DFT results

According to DFT-PBEsol, the copper gallium oxide CuGaO2 (I-42d, #122) has a density of states within about 0.2 eV of the Fermi level of 0.515 states/eV per atom.
According to DFT-HSE06, CaLiAuAl (Cmc21) (on the lattice of CaMgAuAl) has a density of states within about 0.2 eV of the Fermi level of 0.375 states/eV per atom.
At the DFT-HSE06 level, TaNbAu2 intermetallic (P4/mmm, #123) (at the lattice parameters of TaNbPd2) shows a density of states within about 0.2 eV of the Fermi level of 0.517 states/eV per atom.
According to DFT-r2SCAN, HfWSn intermetallic (I4/mmm, #139) has a density of states within about 0.2 eV of the Fermi level of 0.442 states/eV per atom.
According to DFT-PBEsol, the tungsten arsenide WAs (P4/nmm, #129) has a density of states within about 0.2 eV of the Fermi level of 0.450 states/eV per atom, a mean Fermi velocity of 6.090 10⁵ m/s, a shear modulus (Hill average) of 111.1 GPa, a Young's modulus (Hill average) of 282.1 GPa, an elastic constant C11 of 381.5 GPa and an elastic constant C12 of 166.4 GPa.
At the rMS-RPBEl level, V5Al (Cmmm) (at 20 GPa) shows a density of states within about 0.2 eV of the Fermi level of 0.980 states/eV per atom.
At the DFT (LDA) level, the silver palladium hydride AgPdH3 (P6_3/mmc, #194) (at the lattice parameters of KPdH3) shows a density of states within about 0.2 eV of the Fermi level of 0.119 states/eV per atom.
According to DFT-r2SCAN, the strontium zinc germanide Sr2Zn3Ge (R-3m, #166) has a density of states within about 0.2 eV of the Fermi level of 0.499 states/eV per atom, a Drude plasma energy (mean over directions) of 5.297 eV, a Drude plasma energy (in the basal plane) of 4.674 eV, a Drude plasma energy (along c) of 6.363 eV, a resistivity times mean free path, ρλ (mean over directions) of 12.57 10⁻¹⁶ Ω m² and a resistivity times mean free path, ρλ (in the basal plane) of 14.95 10⁻¹⁶ Ω m².